DFT results

| crystal | space group | system | method | remark | result |
|---|---|---|---|---|---|
| orthorhombic Ti4CN3 | Pmmm | - | DFT-PBEsol | - | bulk modulus B 292 GPa |
| orthorhombic Ag2HgPbS2Te2 | Fmm2 | - | DFT-PBEsol | - | formation energy per atom -0.07 eV atom⁻¹ |
| monoclinic Cu2ZnSiO4 | C2/m | - | r²SCAN+D3(BJ) | - | average electron effective mass 0.54 m_0 |
| VRh2Cu | Ama2 | - | DFT-PBEsol | - | volume 12.8 Å3/atom |
| SbGa4As5 | R3m | - | rev-vdW-DF2 | - | density of electronic states g(E) within roughly 0.2 eV on either side of the Fermi level 0.352 states/eV per atom |
| Mg3BN3 | P4/mmm | -2.4% uniaxial strain along [001] | MS0 | - | energy relative to the unstrained structure 5.711 meV atom⁻¹; σ_uniaxial (tensile > 0) -6.890 GPa |
| tetragonal TiSi3C4 | P-4m2 | - | DFT-PBEsol | without LO-TO splitting | highest Γ-point phonon frequency 852 1/cm |
| monoclinic BiAsTe2S | P2/m | on the lattice of BiSbTe2S | PET-MAD-S 1.6+D3(BJ) (machine-learned potential) | without LO-TO splitting | highest Γ-point phonon frequency 245 1/cm |
| rhombohedral Ag3ScCl6 | R-3 | - | DFT (r2SCAN) | doubtful | average electron effective mass 1.98 m_0 |
| orthorhombic TaNb3Au | Cmmm | - | DFT-PBEsol | - | bulk modulus B 192 GPa |
| monoclinic In3Al2GaP5Bi | Cm | - | hybrid DFT (HSE06) | - | volume 24.7 Å3/atom |
| orthorhombic SrLaIr | Cmcm | on the lattice of SrLaCo | DFT-PBEsol | - | mean NN distance 2.975 Å; ⟨d⟩ from the Ir site to its 2 NNs 2.818 Å |